ordered Mg0.75Zn0.25O in #123 | PBE+D3 | cell volume per atom 10 Å3/atom